The hafnium–vacancy pair moving on the yttrium sublattice in cubic Y2O3 (Ia-3, #206) (path: the lowest for long-range travel, charge -2) was studied in HSE06 (remark: a rival form or path lies close; not checked against measurements), where its migration volume ΔVm = ∂Em/∂P equals 7.5 Å3, its biaxial strain sensitivity of the activation energy for migration, (001) plane, tension positive, signed minimum over orientations equals -277 meV/%, its dE_m/dε for in-plane biaxial strain, (001) plane (ε > 0 in tension, max. over orientations) equals 59 meV/%, its minimum strain derivative of the migration barrier over orientations, uniaxial stress along [110] (tensile strain positive) equals -153 meV/% and its (∂Em/∂ε)_max over orientations, uniaxial stress along [110], tension positive equals 48 meV/%.
Within rev-vdW-DF2 with HSE06 band edges, Ca_B in monoclinic Al7BN8 (Cm, #8) (ordered compound, μi set to the pure elements) (remark: not converged with the cell's size; not checked against measurements) is found to have a formation energy ΔEf with the Fermi level at the center of the bandgap of -0.62 eV and an equilibrium charge state for a mid-gap Fermi level of -1 e.
Ta_Al in alpha-Al2O3 (spin magnetic moments of 1 and 0 μB in charge states -3 and -4, respectively, metastable in charge state -3) was studied in DD-r2SCAN (remark: one charge is never the lowest (negative U); an unsure charge correction; such values missed their lab check), where its vertical optical emission energy, conduction band to defect, charge -3 before capture equals 0.72 eV, its vertical optical ionization energy, electron to the conduction band, initial charge state -4 equals 3.17 eV, its Eem for hole capture at q = -4 (vertical, if radiative) equals 6.98 eV and its E_opt (vertical), hole photoionization to the valence band from charge -3 equals 9.43 eV.
the reaction Rh(CH2CHCH2)(CO)2* → Rh(CH2CHCH2)(CO)* + CO* on Al/Rh-terminated RhAl(110) precovered with 7.9 H per nm² (1.01 nm² cell) was studied in RPBE//rev-vdW-DF2, where its intrinsic activation energy of the surface step, from the adsorbed reactant equals 0.37 eV, its transition-state energy referenced to the vapour-phase reactant equals -0.26 eV and its ETS(covered) − ETS(clean), both relative to the gas phase equals 1.00 eV.
TaN (Fm-3m) was studied in PBEsol + non-self-consistent spin-orbit coupling on rescaled r2SCAN geometries (remark: not checked against measurements), where its ballistic conductance per cross-sectional area of the bulk crystal for [10-1] transport at 300 K equals 1.58 ×10¹⁵ S/m².
Within r2SCAN, O bound to the N vacancy in trigonal V2N (P-31m, #162) (energetically preferred site on the N sublattice) (remark: not checked against measurements; includes the vacancy's move to another kind of site) is found to have a base-10 logarithm of the number of vacancies per host atom needed to bind half of the oxygen atoms at 100 °C of -28.4, a base-10 logarithm of the number of vacancies per host atom needed to bind half of the oxygen atoms at 400 °C of -15.7 and a base-10 logarithm of the number of vacancies per host atom needed to bind half of the oxygen atoms at 800 °C of -9.8.
Within LAK on r2SCAN geometries, an O atom (bonded to 3 In and 1 Ga; 2.57 Å from the defect) at an O vacancy holding two H (charge 0; as two H on metals; the missing O was bonded to 3 In; nearest metals In at 1.9 Å, In at 2.1 Å, In at 2.3 Å, In at 3.1 Å and Ga at 3.4 Å) in a-InGaZnO (In:Ga:Zn = 2:1:1) (remark: such values missed their lab check; a learned potential made the glass) is found to have a nuclear quadrupole coupling constant C_Q of ¹⁷O of 1.84 MHz.
Interstitial Co in Al4Sb3As (P-43m) (an ordered alloy) was studied in DD-RSH-CAM (remark: a lower state may be missing; a less sure level; this method missed its lab check on levels), where its emission bandwidth at 300 K for electron capture by a center of charge +2 equals 0.18 eV.
Within r2SCAN on HSE06 geometries, the (F_O + V_Zr) complex in zircon (ZrSiO4) (charge 0, spin 1/2, about C1 symmetry, nucleus: Zr with 8 O at 2.13 to 2.28 Å, 4.16 Å from the atom with the most spin) (remark: this charge is never the stable one; the isotropic part lacks core polarization; in a test radical the isotropic part was over 25% off the all-electron value) is found to have a ⁹¹Zr anisotropic hyperfine coupling constant b (A∥ = a + 2b) of -0.18 MHz.
Within RPBE//r2SCAN+rVV10, the reaction Zr(PEt3)* + 4 F* → Zr vacancy + ZrF4(PEt3)(g) at a top Zr atom (originally bonded to 6 F; already out on the surface, 6.4 Å from its lattice site) on fluorinated monoclinic ZrO2(-111), with 18.0 F per nm² (in a rebuilt form of the surface, 1.33 nm² cell) (remark: not checked against measurements; a state may be metastable; the surface has many rebuilt forms, and lower ones may exist; the surface is metastable, as it has a lower form) is found to have an energy change on desorption of the etch product of 0.64 eV.
Within all-electron r2SCAN ΔSCF on r2SCAN+rVV10 geometries, a C atom (bonded to 3 H and Si; one of 3 alike) of gaseous trimethylsilane (SiHMe3) (isolated molecule) is found to have a ΔEB(C 1s) relative to C bound to 4 H in CH4(g) of -0.93 eV.
the reaction Ir(MeCp)(cod)* + O* → Ir(cyclo[C(CH2)CHCHCHCH])(cod)* + OH* on Ir(111) precovered with 5.0 O per nm² (1.61 nm² cell, cod: 1,5-cyclooctadiene) was studied in rev-vdW-DF2, where its carbon-hydrogen distance in the activated complex (bond being broken) equals 1.45 Å, its hydrogen-oxygen distance in the activated complex (bond being formed) equals 1.16 Å, its magnitude of the TS imaginary frequency with the slab atoms held fixed equals 1023 cm⁻¹, its net Bader charge of the adsorbate at the transition state equals -0.14 e and its ZPE(TS) − ZPE(reactant state) equals -0.13 eV.
An In atom (bonded to 5 O and 1 H; to 5 O without the defect; 2.20 Å from the defect) at interstitial H (charge -1; as H on metal; nearest metals In at 1.9 Å, In at 2.2 Å, Ga at 2.9 Å, Zn at 2.9 Å and In at 3.1 Å) in amorphous In-Ga-Zn oxide (In:Ga:Zn = 10:1:1) was studied in r2SCAN (remark: such values missed their lab check, which had only other elements; a learned potential made the glass; usually not the lowest form at this charge), where its ¹¹⁵In quadrupole coupling C_Q (eQV_zz/h) equals -185 MHz and its quadrupolar asymmetry parameter ηQ equals 0.64.
Within r2SCAN + Landauer transport, S at the Σ3 (111)[1-10] STGB in bcc W (interstitial segregant, 1.44 atoms/nm² of boundary) (remark: this method missed its lab check on pure metals' clean boundaries; may not be converged) is found to have an additional specific resistance due to the solute of -0.23 fΩ m², a specific resistance (resistance × area) of 1.24 fΩ m², a mean electron reflectivity of 51.2 % and a conductance per area from the Landauer formula of 0.4128 ×10¹⁵ S/m².
Within RPBE, Al substituting for W at the coincidence interface of tetragonal WSi2(110) with N-terminated TiN(111) (one solute atom per 0.71 nm², matched at 4:9 surface cells, rotated by 0.2°, TiN strained by 1.2% and 0.4%) (remark: the same calculation in r2SCAN missed its lab check; an idealized interface, with no sites tried inside the TiN; the fracture surfaces are metastable) is found to have a Rice-Wang ΔW_sep per solute, solute retained on the cleaved TiN surface (< 0 embrittling) of -1.35 eV.
Within HSE06, an interstitial H atom near the interface of a Si2N2O layer on Si(001) (z = 0.8 Å into a-Si2N2O (z = 0 at interface 1), nearest bonded atoms 1 Si at q = +1 and 1 Si at q = -1) (remark: one site in one model) is found to have an integrated spin density in charge state +1 of 0.00 μB, a distance from the H atom to its nearest bonded neighbor, Si, in the +1 charge state of 1.469 Å and an IAO atomic charge of H for the defect in charge state +1 of -0.15 e.
An ordered monolayer of the carboxylic acid C19H38O2 (R-COOH → RCOO* + ½ H2, R = octadecyl) on bare Cu(110) substrate (molecular coverage 4.46 nm⁻², 2 per periodic cell) was studied in r2SCAN+rVV10 on rev-vdW-DF2 geometries (remark: this kind of calculation missed its lab check; such changes were mostly too negative; a thicker slab binds a little more weakly), where its work function change upon coating equals -0.30 eV.
the reaction SiHCl3* → SiCl3* + H* on Si-terminated NbSi2(10-12) precovered with 7.8 CH3 per nm² (1.53 nm² cell) was studied in RPBE//rev-vdW-DF2 (remark: the surface itself rearranges; the layer rearranges into a higher form than its reference, and a lower one may exist; may include a further rebuilding of the surface; the saddle is mainly another motion than the bond's breaking), where its transition-state energy referenced to the vapour-phase reactant equals 2.15 eV.
the Si–Si bond-breaking reaction between OH⁻ and SiF3-Si(SiH3)(GeH3)2, a cluster model for SiGe, in water (associative attack at 1 molar etchant, with 3 more water molecules included explicitly) was studied in r2SCAN-D4/SMD//B3LYP-D4 (remark: this method missed its lab check; no saddle was found, so a constrained structure stands in for it), where its ΔG at 25 °C from the separated reactants to the first transition state (Si–O bond formation with hydrogen transfer) equals 34.9 kJ mol⁻¹.
Within optB88-vdW//rev-vdW-DF2, CH2NCH2(a) → CH2NCH(a) + H(a) on the Al-terminated (10-11) face of Ni2Al3 (remark: not checked against measurements) is found to have a ΔE of reaction with adsorbates at infinite separation of 0.04 eV.
An O atom (in C5H7O2; bonded to C, and to C of the surface) of reacted acetylacetone (enol) (split into C5H7O2 (on C) and H (on C)) on bare diamond(100), with symmetric dimers (2×1) (coverage 0.99 per nm²) was studied in r2SCAN ΔSCF on r2SCAN+rVV10 geometries (remark: other products may be lower), where its O 1s core-level binding energy (CLBE, from the surface's pre-adsorption vacuum level, aligned to one measured peak) equals 537.93 eV.
Within HSE06, Ge on Si's site next to Zr on Si's site in alpha-quartz SiO2 (P3221) (charge -1, spin 1/2, about C1 symmetry, nucleus: O with 1 Si at 1.59 Å and 1 Ge at 1.81 Å, 1.81 Å from the atom with the most spin) (remark: a lower, rearranged state exists) is found to have a ¹⁷O principal hyperfine coupling constant (smallest in magnitude) of -43.6 MHz, an intermediate-magnitude principal value of the ¹⁷O hyperfine tensor of -43.8 MHz, a ¹⁷O principal hyperfine coupling constant (largest in magnitude) of -65.0 MHz and a core correction A1c to the ¹⁷O Fermi-contact hyperfine coupling of 4.68 MHz.
Within harmonic transition-state theory on r2SCAN+rVV10//rev-vdW-DF2, Ru(CO)5* → Ru(CO)4* + CO* on Al-terminated RuAl(100) with 5.0 C2H5 nm⁻² preadsorbed (1.61 nm² surface supercell) (remark: the same calculation in rev-vdW-DF2 missed its lab check on clean surfaces' barriers; may be too fast, as any rise to the separated fragments isn't counted) is found to have a log10(k1/s⁻¹), forward step, T = 200 °C of 0.4, a log10(k1/s⁻¹), forward step, T = 300 °C of 2.6, a log10(k1/s⁻¹), forward step, T = 400 °C of 4.2 and a common logarithm of the reaction probability per surface collision from the gas phase at 300 °C, layer blocking not included of -9.7.
Within ωB97X-D3(BJ), the gas-phase oxygen transfer TaHCp2 + N2O → TaH(O)Cp2 + N2 is found to have a Hirshfeld charge q_Ta in reactant 1 of 0.24 e, a second reactant's reacting N–O bond length of 1.18 Å, a Mayer bond order of the reacting N-O bond in the second reactant of 1.74 and a partial atomic charge (Hirshfeld) on the reacting nitrogen of the second reactant of 0.22 e.